{"compound": "monoclinic Co3Nb(PO4)4", "space_group": "#6", "method": "r2SCAN+U", "principal component of the electric field gradient at the niobium site [×10²¹ V/m²]": 15.2, "η of the EFG at Nb": 0.53, "magnitude of e²qQ/h at the Nb site [MHz]": 117, "frequency of the uppermost Nb NQR line [MHz]": 19.1}
{"compound": "tetragonal Ba2Ir2GeSi", "space_group": "#99", "method": "r2SCAN+rVV10", "principal component of the electric field gradient at the germanium site [×10²¹ V/m²]": -2.02, "η of the EFG at Ge": 0.00, "magnitude of e²qQ/h at the Ge site [MHz]": 9.57, "frequency of the uppermost Ge NQR line [MHz]": 1.60, "principal component of the electric field gradient at the silicon site [×10²¹ V/m²]": 0.21, "η of the EFG at Si": 0.00}
{"compound": "Cs3Sr2PaTe6", "space_group": "C2/m", "method": "r2SCAN+rVV10", "principal component of the electric field gradient at the strontium site [×10²¹ V/m²]": 1.23, "η of the EFG at Sr": 0.39, "magnitude of e²qQ/h at the Sr site [MHz]": 9.10, "frequency of the uppermost Sr NQR line [MHz]": 1.50, "principal component of the electric field gradient at the protactinium site [×10²¹ V/m²]": -1.10, "η of the EFG at Pa": 0.74}
{"compound": "hexagonal LaMgNi8B2", "space_group": "#191", "method": "DFT (r2SCAN)", "principal component of the electric field gradient at the lanthanum site [×10²¹ V/m²]": 1.32, "η of the EFG at La": 0.00, "magnitude of e²qQ/h at the La site [MHz]": 6.57, "frequency of the uppermost La NQR line [MHz]": 1.41, "principal component of the electric field gradient at the magnesium site [×10²¹ V/m²]": 0.49, "η of the EFG at Mg": 0.00}